| formula | system | functional | remark | result |
|---|---|---|---|---|
| low-density non-crystalline InGaZnO4 (mass density 5.53 g/cm³) | O atom (bonded to 2 Ga and 1 Zn; to 1 In, 2 Ga and 1 Zn without the defect; 2.96 Å from the defect) at interstitial H (charge -1; as a hydroxyl; nearest metals Zn at 2.4 Å, Zn at 2.5 Å, Zn at 2.6 Å, In at 3.3 Å and Ga at 3.4 Å) | r2SCAN meta-GGA | such values missed their lab check; a learned potential made the glass; it may ionize in a larger cell; metals trap two of the electrons, and in HSE06 such forms are almost never as stable as charge +1; includes a lasting rearrangement of the glass | quadrupole coupling C_Q of ¹⁷O 5.73 MHz; field-gradient asymmetry η 0.60 |
| a-InZnO (In:Zn = 1:1) | O atom (bonded to 4 In; 2.98 Å from the defect) at an O vacancy (charge 0; the missing O was bonded to 2 In and 1 Zn; nearest metals In at 1.7 Å, Zn at 1.7 Å, In at 1.8 Å, Zn at 3.4 Å and Zn at 3.5 Å) | r2SCAN meta-GGA | such values missed their lab check; a learned potential made the glass | quadrupole coupling C_Q of ¹⁷O -0.50 MHz; field-gradient asymmetry η 0.37 |
| amorphous In-Ga-Zn oxide (In:Ga:Zn = 1:1:4) | O atom (bonded to 3 In and 1 Zn at 2.06 to 2.33 Å), defect-free, quenched sample 2 | r2SCAN meta-GGA | such values missed their lab check; a learned potential made the glass | quadrupole coupling C_Q of ¹⁷O -2.47 MHz; field-gradient asymmetry η 0.48 |
| amorphous In-Ga-Zn oxide (In:Ga:Zn = 4:1:1) | O atom (bonded to 3 In; 2.58 Å from the defect) at interstitial H (charge +1; as a hydroxyl; nearest metals In at 2.6 Å, In at 2.6 Å, In at 2.7 Å, In at 3.2 Å and In at 3.5 Å) | r2SCAN meta-GGA | such values missed their lab check; a learned potential made the glass; the structure isn't a minimum in HSE06 | quadrupole coupling C_Q of ¹⁷O 4.34 MHz; field-gradient asymmetry η 0.10 |
| a-InGaO (In:Ga = 1:2) | O atom (bonded to 2 In and 2 Ga at 2.07 to 2.14 Å), defect-free, melt-quenched sample 1 | LAK on r²SCAN geometries | such values missed their lab check; a learned potential made the glass; the sign means little, as η is near 1 | quadrupole coupling C_Q of ¹⁷O 1.56 MHz |
| amorphous In-Ga-Zn oxide (In:Ga:Zn = 2:1:1) | O atom (bonded to 1 Ga and 2 Zn; to 1 In, 1 Ga and 2 Zn without the defect; 3.62 Å from the defect) at an O vacancy (charge +2; the missing O was bonded to 2 In and 1 Ga; nearest metals In at 2.2 Å, Ga at 2.7 Å, Zn at 2.7 Å, In at 2.7 Å and Zn at 3.0 Å) | LAK on r²SCAN geometries | such values missed their lab check; a learned potential made the glass | quadrupole coupling C_Q of ¹⁷O -3.62 MHz |
| a-GaZnO (Ga:Zn = 1:2) | O atom (bonded to 1 Ga and 2 Zn; 2.85 Å from the defect) at an O vacancy (charge +2; the missing O was bonded to 4 Zn; nearest metals Zn at 2.2 Å, Zn at 2.6 Å, Zn at 3.0 Å, Ga at 3.1 Å and Zn at 3.2 Å) | HSE06 on r²SCAN geometries | such values missed their lab check; a learned potential made the glass | quadrupole coupling C_Q of ¹⁷O 5.35 MHz |
| amorphous In-Ga-Zn-O (In:Ga:Zn = 2:2:1) | O atom (bonded to 1 In and 2 Ga; 2.62 Å from the defect) at interstitial H (charge +1; as a hydroxyl; nearest metals Ga at 2.3 Å, Ga at 2.5 Å, Ga at 2.5 Å, In at 2.6 Å and Zn at 3.0 Å) | LAK on r²SCAN geometries | such values missed their lab check; a learned potential made the glass; the sign means little, as η is near 1 | quadrupole coupling C_Q of ¹⁷O -4.42 MHz |
| amorphous In-Ga-Zn-O (In:Ga:Zn = 1:4:1) | O atom (bonded to 2 Ga and 2 Zn; 3.61 Å from the defect) at interstitial H (charge -1; as a hydroxyl; nearest metals Ga at 2.4 Å, Ga at 2.4 Å, Ga at 2.5 Å, In at 2.7 Å and In at 2.9 Å) | r2SCAN meta-GGA | such values missed their lab check; a learned potential made the glass; metals trap two of the electrons, and in HSE06 such forms are almost never as stable as charge +1; includes a lasting rearrangement of the glass | quadrupole coupling C_Q of ¹⁷O 2.75 MHz; field-gradient asymmetry η 0.62 |
| a-InGaO (In:Ga = 1:1) | O atom (bonded to 1 In and 3 Ga; 3.30 Å from the defect) at an O vacancy (charge 0; the missing O was bonded to 3 In and 1 Ga; nearest metals Ga at 1.8 Å, In at 1.8 Å, In at 2.2 Å, In at 2.5 Å and Ga at 3.3 Å) | HSE06 on r²SCAN geometries | such values missed their lab check; a learned potential made the glass | quadrupole coupling C_Q of ¹⁷O -3.27 MHz |
| amorphous In-Ga-Zn-O (In:Ga:Zn = 2:1:2) | O atom (bonded to 3 In; 3.03 Å from the defect) at an O vacancy (charge +2; the missing O was bonded to 2 In and 1 Zn; nearest metals In at 2.1 Å, In at 2.4 Å, Zn at 2.7 Å, Ga at 3.1 Å and Zn at 3.4 Å) | r2SCAN meta-GGA | such values missed their lab check; a learned potential made the glass | quadrupole coupling C_Q of ¹⁷O 5.15 MHz; field-gradient asymmetry η 0.34 |
| amorphous Ga2O3 | O atom (bonded to 3 Ga; 2.79 Å from the defect) at interstitial H (charge -1; as H on metal; nearest metals Ga at 1.6 Å, Ga at 2.0 Å, Ga at 2.7 Å, Ga at 2.8 Å and Ga at 3.2 Å) | r2SCAN meta-GGA | such values missed their lab check; a learned potential made the glass; usually not the lowest form at this charge | quadrupole coupling C_Q of ¹⁷O 7.05 MHz; field-gradient asymmetry η 0.28 |